{"formula": "Al₂CoPt", "sg": "P4/mmm, no. 123", "xc": "optB86b-vdW", "net magnetic moment [μB/atom]": 0.19}
{"formula": "B₄Fe₂Mo", "sg": "Immm, no. 71", "case": "under uniaxial strain of -1.5% in the [010] direction", "xc": "r2SCAN", "net magnetic moment [μB/atom]": 0.29}
{"formula": "AlBiFe₂O₆", "sg": "R3, no. 146", "case": "under uniaxial strain of -0.75% in the [0001] direction", "xc": "PBEsol", "net magnetic moment [μB/atom]": 0.00}
{"formula": "CoNi₂O₆W", "sg": "R3, no. 146", "case": "at 6 GPa", "xc": "PBE", "net magnetic moment [μB/atom]": 0.30}
{"formula": "TiTaO4", "sg": "I-4m2", "case": "+2% uniaxial strain along [100]", "xc": "revPBE", "net magnetic moment [μB/atom]": 0.13}
{"formula": "CoNi₂Pt", "sg": "P2/m, no. 10", "xc": "r²SCAN+rVV10", "net magnetic moment [μB/atom]": 0.96}
{"formula": "Cs₂F₆MoNa", "sg": "Fm3̄m, no. 225", "case": "biaxially strained by -2.4% in the (111) plane", "xc": "PBEsol", "net magnetic moment [μB/atom]": 0.30}
{"formula": "CoFeMn₂", "sg": "P4/mmm, no. 123", "case": "under uniaxial strain of +2% in the [001] direction", "xc": "LDA", "net magnetic moment [μB/atom]": 1.72}